Simulation summary

Si(100)-2×1 with both atoms of every dimer capped by a single H, reaction Si-H* + HfBr4 → Si-HfBr3* + HBr (ligand exchange on a hydrogen-ended surface), 1.18 nm² cell
functional: transition-state theory on rev-vdW-DF2//r2SCAN+rVV10
remark: not checked against measurements; the products lie above the transition state
log10 of the rate of crossing the barrier in s⁻¹ (from the gas at 1 Torr, per free site, 100 °C): -15.6
log10 of the rate of crossing the barrier in s⁻¹ (from the gas at 1 Torr, per free site, 200 °C): -12.0
log10 of the rate of crossing the barrier in s⁻¹ (from the gas at 1 Torr, per free site, 300 °C): -9.7
log10 of the rate of crossing the barrier in s⁻¹ (from the gas at 1 Torr, per free site, 400 °C): -8.0
log10 of the rate constant of crossing the barrier in s⁻¹ (from the adsorbed state, 100 °C): -8.3
log10 of the rate constant of crossing the barrier in s⁻¹ (from the adsorbed state, 200 °C): -3.7